FePd (space group R3̄m, No. 166) | SevenNet-0 (machine-learned potential) | E_form: -0.07 eV atom⁻¹